Calculated properties

Within r2SCAN on r2SCAN+rVV10 geometries, an O atom (bonded to N, and to Al of the surface) of intact adsorbed N2O on F/a-Al$_2$O$_3$ at 7.2 F atoms nm⁻² (coverage 0.90 per nm²) (remark: one small patch, and a learned potential made the glass; the surface is metastable, as it has a lower form) is found to have a Bader atomic charge q(O) in the electronic ground state of -0.48 e, a Bader charge on core-ionised O, counting the hole's positive charge of -0.28 e and an adsorbate's uptake of Bader electrons in response to core ionisation (overstates the charge transfer) of 0.12. Within r2SCAN on r2SCAN+rVV10 geometries, an O atom (in a molecule with no bond to the surface; bonded to H and C; donating an H bond to O) of intact adsorbed hexafluoroacetylacetone (enol) on amorphous SiO2 with 4.1 Si-CH3 per nm² (coverage 0.69 per nm²) (remark: one small patch, and a learned potential made the glass; at best metastable, as a reacted form is lower) is found to have a Bader atomic charge q(O) in the electronic ground state of -1.19 e, a Bader charge on core-ionised O, counting the hole's positive charge of -0.76 e and an adsorbate's uptake of Bader electrons in response to core ionisation (overstates the charge transfer) of 0.07. Within r2SCAN meta-GGA, $\mathrm{Sn_{In}}$–$\mathrm{v_{In}}$ in GaInO$_4$Zn in P2/m, #10 (Ga and Zn ordered in rows, charge -2, on the In site with 6 O at 2.15 to 2.21 Å and the In site with 6 O at 2.17 to 2.23 Å) is found to have a Bader partial charge q on one oxygen atom lying 3.5 Å from the defect center of -1.29 e, a Bader partial charge q on one oxygen atom lying 3.6 Å from the defect center of -1.31 e, a Bader partial charge q on one oxygen atom lying 3.8 Å from the defect center of -1.26 e, a Bader partial charge q on one oxygen atom lying 3.9 Å from the defect center of -1.29 e, a Bader partial charge q on one indium atom lying 4.2 Å from the defect center of 1.94 e and a Bader partial charge q on one indium atom lying 4.3 Å from the defect center of 1.93 e. Within r2SCAN meta-GGA, $\mathrm{N_{i}}$ in bixbyite In$_2$O$_3$ (charge +3, atom: O with 1 N at 1.28 Å and 2 In at 2.29 to 2.43 Å, 1.3 Å from the defect) is found to have a ground-state q$_{Bader}$(O) of -0.73 e. Within r2SCAN on r2SCAN+rVV10 geometries, an O atom (bonded to H and C, and to Co of the surface) of intact adsorbed MeOH on bare Co(0001) (coverage 1.19 per nm²) is found to have a Bader atomic charge q(O) in the electronic ground state of -1.19 e, a Bader charge on core-ionised O, counting the hole's positive charge of -0.84 e and an adsorbate's uptake of Bader electrons in response to core ionisation (overstates the charge transfer) of 0.44. Within r2SCAN on r2SCAN+rVV10 geometries, a surface O atom (bonded to 3 Hf; 2.7 Å below the surface's top heavy atom; one of 11 alike) of bare amorphous HfO2 (remark: one small patch, and a learned potential made the glass) is found to have a Bader atomic charge q(O) in the electronic ground state of -1.32 e, a Bader charge on core-ionised O, counting the hole's positive charge of -0.79 e and a highest minus lowest initial-state O 1s core-level shift (CLS) among like atoms of 0.83 eV. Within r2SCAN meta-GGA, $\mathrm{C_{O}}$–$\mathrm{H_{i}}$ in ordered Hf$_{0.5}$Zr$_{0.5}$O$_2$ in Pc, #7 (polar orthorhombic phase, Hf and Zr in alternate (001) planes, charge -3, on the O site with 2 Hf at 2.13 to 2.25 Å and 2 Zr at 2.13 to 2.26 Å, atom: O with 2 Hf at 2.05 to 2.30 Å, 2 Zr at 2.18 to 2.35 Å and 3 O at 2.47 to 2.52 Å, 2.2 Å from the defect) is found to have a ground-state q$_{Bader}$(O) of -1.33 e and a defect-induced change in the Bader charge on oxygen of -0.01 e. $\mathrm{C_{O}}$–$\mathrm{Ge_{Zr}}$ in baddeleyite (O$_2$Zr) (charge -2, on the O site with 4 Zr at 2.15 to 2.27 Å) was studied in r2SCAN meta-GGA, where its Bader partial charge q on one oxygen atom lying 2.2 Å from the defect center equals -1.32 e, its Bader partial charge q on one oxygen atom lying 2.4 Å from the defect center equals -1.32 e, its ⟨q$_{Bader}$⟩ over 2 O atoms at 2.6 Å from the defect centre equals -1.31 e, its Bader partial charge q on one oxygen atom lying 2.8 Å from the defect center equals -1.30 e, its Bader partial charge q on one zirconium atom lying 2.8 Å from the defect center equals 2.54 e and its ⟨q$_{Bader}$⟩ over 2 Zr atoms at 2.9 Å from the defect centre equals 2.55 e. Within r2SCAN meta-GGA, N on O's site next to interstitial Ga in beta-Ga2O3 in C2/m (charge 0, on the O site with 3 Ga at 1.84 to 1.94 Å) is found to have a ⟨q$_{Bader}$⟩ over 2 O atoms at 3.1 Å from the defect centre of -1.30 e, a Bader partial charge q on one gallium atom lying 3.2 Å from the defect center of 1.33 e, a Bader partial charge q on one oxygen atom lying 3.5 Å from the defect center of -1.29 e, a ⟨q$_{Bader}$⟩ over 2 O atoms at 3.8 Å from the defect centre of -1.30 e, a ⟨q$_{Bader}$⟩ over 2 O atoms at 4.1 Å from the defect centre of -1.29 e and a Bader partial charge q on one oxygen atom lying 4.7 Å from the defect center of -1.29 e. Within r2SCAN meta-GGA, an O atom (bonded to 2 Hf at 2.06 to 2.18 Å and 1 W at 2.09 Å; 2.0 Å from the defect's centre; 2.1 Å into the orthorhombic Hf0.5Zr0.5O2 from the electrode's outer plane that the polarization points away from) at an O vacancy (3.9 Å into the orthorhombic Hf0.5Zr0.5O2 from the electrode's outer plane that the polarization points away from) in a stack of metal–insulator–metal stack of o-Hf$_{0.5}$Zr$_{0.5}$O$_2$ and two W(001) contacts, enriched in oxygen by 6.0 atoms per nm² (remark: one small model of the interface; the stack has a lower, rebuilt form; includes a wider rearrangement of the stack) is found to have a net atomic charge of O from Bader analysis of the ground state of -1.31 e and an electron gain on the core-hole atom in bands within about 1 eV of the Fermi level of -0.01. Within r2SCAN on r2SCAN+rVV10 geometries, a surface O atom (bonded to H and Zn, and to Mo of the adsorbate; 0.7 Å above the adsorbate-free surface's top heavy atom) beside the adsorbed product of the step O-H* + MoO2Cl2 → O-MoO2Cl* + HCl on hydroxylated (0001) surface of wurtzite ZnO with 5.6 bridging OH groups per nm² (coverage 0.92 per nm²) (remark: the slab has an unscreened polarization field; the product may have lower forms) is found to have a Bader atomic charge q(O) in the electronic ground state of -1.22 e and a Bader charge on core-ionised O, counting the hole's positive charge of -0.85 e. Within r2SCAN meta-GGA, $\mathrm{v_{O}}$ in anatase O$_2$Ti (charge +2, atom: O with 3 Ti at 1.83 to 2.05 Å, 2.4 Å from the defect) is found to have a ground-state q$_{Bader}$(O) of -1.17 e and a defect-induced change in the Bader charge on oxygen of -0.01 e. Within r2SCAN meta-GGA, an O atom (bonded to 3 Ti at 2.21 to 2.28 Å and 2 Zr at 2.23 to 2.24 Å; 2.5 Å from the defect's centre; 1.4 Å outside the electrode's outer plane that the polarization points away from) at an O vacancy (3.8 Å into the orthorhombic Hf0.5Zr0.5O2 from the electrode's outer plane that the polarization points away from) in a stack of orthorhombic Hf$_{0.5}$Zr$_{0.5}$O$_2$ capacitor with TiN(111) electrodes and an excess of 5.6 oxygen atoms per nm² (remark: one small model of the interface; the oxide has a head-to-head domain wall) is found to have a net atomic charge of O from Bader analysis of the ground state of -1.43 e. An O atom (in C5MoO5; bonded to C, and to Mo of the surface; O-C 1.25 Å, O-surface Mo 2.17 Å) of reacted Mo(CO)6 (split into C5MoO5 (on Mo and O) and CO (on Mo)) on Mo(110), with half a layer of O in threefold hollows (2×1) (coverage 0.89 per nm²) was studied in r2SCAN on r2SCAN+rVV10 geometries (remark: other products may be lower), where its Bader atomic charge q(O) in the electronic ground state equals -1.15 e, its Bader charge on core-ionised O, counting the hole's positive charge equals -0.77 e and its adsorbate's uptake of Bader electrons in response to core ionisation (overstates the charge transfer) equals 0.90.